{"formula": "gaseous NbF2Cl2⁻", "case": "triplet, anion of: dichlorodifluoroniobium", "xc": "ωB97X-D3(BJ)", "remark": "a ground state's spin is unsure", "stockholder (Hirshfeld) charge on Nb [e]": 0.55, "Hirshfeld charge on each F atom [e]": -0.37, "Hirshfeld charge on each Cl atom [e]": -0.41, "Hirshfeld N_α − N_β for the Nb atom": 1.65, "unpaired spin population on each fluorine from Hirshfeld analysis": 0.07, "unpaired spin population on each chlorine from Hirshfeld analysis": 0.10}
{"formula": "gaseous NbF5(PH3)⁻", "case": "doublet, anion of: pentafluoro(phosphine)niobium", "xc": "ωB97X-D3(BJ)", "stockholder (Hirshfeld) charge on Nb [e]": 0.68, "least positive fluorine partial atomic charge (Hirshfeld) [e]": -0.40, "most positive Hirshfeld charge on a single F atom [e]": -0.33, "Hirshfeld fragment charge q(phosphine) [e]": 0.13, "Hirshfeld N_α − N_β for the Nb atom": 0.77, "lowest integrated spin density on a single F atom (Hirshfeld partitioning)": 0.00}
{"formula": "gaseous Nb(O)H2⁻", "case": "triplet, anion of: dihydridooxoniobium", "xc": "ωB97X-D3(BJ)", "stockholder (Hirshfeld) charge on Nb [e]": 0.13, "stockholder (Hirshfeld) charge on O [e]": -0.54, "Hirshfeld charge on each H atom [e]": -0.29, "Hirshfeld N_α − N_β for the Nb atom": 1.96, "Hirshfeld N_α − N_β for the O atom": -0.02, "unpaired spin population on each hydrogen from Hirshfeld analysis": 0.03}
{"formula": "gaseous Nb(NMe2)3⁺", "case": "doublet, cation of: tris(dimethylamido)niobium", "xc": "ωB97X-D3(BJ)", "stockholder (Hirshfeld) charge on Nb [e]": 0.78, "Hirshfeld charge per dimethylamido ligand [e]": 0.07, "Hirshfeld N_α − N_β for the Nb atom": 0.97, "Hirshfeld spin population of each N(CH₃)₂ group": 0.01}